Task: estimate the r2SCAN+rVV10 result for CdBeTe2 (space group No. 26).
Answer: total magnetic moment per atom 0.00 μB per atom

Q: What does r2SCAN give for the (201) surface of Hf2ZrSi2 (space group P4/mbm)?
A: The WF is 4.06 eV.

Task: estimate the r2SCAN result for Ti5AlGeSi8 (space group No. 38).
Answer: density ρ 4.31 g/cc, E_compound − E_competing phases 22 meV/atom, crystal binding energy relative to isolated atoms 5.08 eV atom⁻¹ and density of states at the Fermi level 0.26 per eV per atom

Q: What does r2SCAN give for the TlCdB5O10 (10-1) surface (space group No. 14)?
A: The surface energy σ is 0.91 J m-2.

Q: What does r2SCAN+rVV10 give for the Cs2Cd3S4 (001) surface (space group No. 72)?
A: The E_vac − E_VBM is 3.09 eV.

Task: estimate the RPBE result for the Pd6Ge2Te (10-12) surface (space group No. 190).
Answer: ΔE_ads(CO) at the RPBE level -0.98 eV

Q: What does HSE06 give for NaCuTiO3 (space group No. 12)?
A: The calculated band gap is 3.07 eV.

Q: What does r2SCAN give for RuAl6 (space group No. 63)?
A: The ΔH_f is -0.35 eV atom⁻¹.

Q: What does r2SCAN give for SrB5C2N2H3 (space group Cmc21)?
A: The G-modulus is 69 GPa and the tensile modulus is 172 GPa.

Q: What does r2SCAN+rVV10 give for La7BiO12 (space group R-3)?
A: The cell volume per atom is 18.1 Å^3/atom.

Q: What does HSE06 give for Mo2Sb2O11 (space group R32)?
A: The calculated band gap is 4.63 eV.

Task: estimate the r2SCAN result for T′-Pr2CuO4 (space group I4/mmm) (remark: 4f moments left out).
Answer: maximum atomic magnetic moment μ_max 0.48 Bohr magnetons, magnetization 0.00 T and energetic preference for ferromagnetism over the lowest-lying alternative ordering -43 meV per magnetic atom
In experiments on it, the ordered moment is 0.4 μB (for Cu, neutron scattering).

Task: estimate the r2SCAN+rVV10 result for Y3Cu3Sb4 (space group I-43d) (elements: metals) (remark: another defect is cheaper).
Answer: minimum site-exchange energy of two unlike atoms 5.16 eV

Q: What does r2SCAN+rVV10 give for LiGaSn2O6 (space group No. 34)?
A: The electron DOS mass is 0.30 m₀, the valence-band DOS effective mass is 4.03 m₀, the minimum CB to CB+1 separation ΔE_min around the CBM is 2.50 eV, the smallest principal value of the conduction-band effective mass tensor is 0.28 m₀, the electron effective mass in the heaviest direction is 0.37 m₀ and the splitting between the spin-up and spin-down conduction band minima is 0.00 eV.

Q: What does r2SCAN give for TaRh2B2 (space group No. 152)?
A: The ΔH_f is -0.33 eV atom⁻¹.

Q: What does r2SCAN give for the Nb4WCN4 (015) surface (space group No. 38)?
A: The surface energy σ is 3.05 J m-2.

Task: estimate the HSE06 result for BeSiAs2 (space group No. 115).
Answer: calculated minimum direct energy gap 1.59 eV, calculated E_g^SOC 1.20 eV, density ρ 4.13 g/cc and E_compound − E_competing phases 7 meV/atom

Task: estimate the r2SCAN+rVV10 result for Zn3SnPN5 (space group P21).
Answer: density ρ 6.03 g/cc, E_compound − E_competing phases 1 meV/atom and crystal binding energy relative to isolated atoms 4.02 eV atom⁻¹

Task: estimate the r2SCAN result for ScMgPt2 (space group No. 225).
Answer: ΔH_f -1.13 eV atom⁻¹

Q: What does r2SCAN give for Fe7Co8Te2 (space group No. 99)?
A: The compression modulus is 119 GPa.

Q: What does r2SCAN+rVV10 give for the Zr3Ru4Bi (113) surface (space group No. 123)?
A: The WF is 3.88 eV.

Task: estimate the r2SCAN+rVV10 result for TaNBrCl (space group No. 12).
Answer: density ρ 5.81 g/cc, E_compound − E_competing phases 3 meV/atom and crystal binding energy relative to isolated atoms 5.32 eV atom⁻¹

Task: estimate the HSE06 with spin-orbit coupling result for Zn3BeTe4 (space group No. 31).
Answer: calculated band gap 2.30 eV

Task: estimate the r2SCAN result for Na2LiTi3C3 (space group No. 63).
Answer: total magnetic moment per atom 0.00 μB per atom

Q: What does r2SCAN give for Rb2AlO(BO3) (space group No. 174)?
A: The cell volume per atom is 18.4 Å^3/atom.

Q: What does the study of adsorption in HSE06+D4 (starting from r2SCAN's structures) give for the La2Pb5Sn3 (010) surface (space group No. 65)?
A: The adsorption energy of oxygen from HSE06 with the D4 dispersion correction is 0.94 eV.

Q: What does r2SCAN give for a (11-21)-oriented surface of Fe2As (diiron arsenide) (space group No. 189)?
A: The surface energy σ is 0.50 J m-2.

Q: What does r2SCAN+rVV10 give for Sr3Ag2S4 (space group No. 166)?
A: The density ρ is 4.61 g/cc, the E_compound − E_competing phases is 0 meV/atom and the crystal binding energy relative to isolated atoms is 4.40 eV atom⁻¹.

Task: estimate the HSE06 result for Cu2SiTe3 (space group Cc).
Answer: calculated minimum direct energy gap 0.95 eV and calculated E_g^SOC 0.67 eV

Q: What does r2SCAN give for TlCa5Ge9O24 (space group P1)?
A: The cell volume per atom is 11.8 Å^3/atom.

Q: What does HSE06 give for Ge9Se16F4 (space group No. 1)?
A: The calculated minimum direct energy gap is 2.75 eV.

Q: What does r2SCAN give for a (11-20)-oriented surface of VS (vanadium monosulfide) (space group No. 194)?
A: The r2SCAN-calculated energy of nondissociative adsorption of N2 is -0.73 eV.